DFT results

PBE predicts that Cs3GdS6 [R32] has a magnetic moment of 0.70 μB per atom.